First-principles data

Calculations on Sc2Pt6Zn11 (space group R-3m) with r²SCAN yield a volume per atom of 15.3 A^3/atom.

Calculations on Ti4SiC3 (space group P63/mmc) with isotropic Eliashberg theory in r²SCAN yield a r2SCAN-based critical temperature within the isotropic Migdal–Eliashberg formalism of 1.9 K.

Calculations on Ge3As2Te6 (space group #8) with rev-vdW-DF2 yield a net spin moment of 0.00 Bohr magnetons per atom.

With HSE06, we obtain for Mg3GeTe (space group #156) a calculated Eg (direct) of 1.51 eV.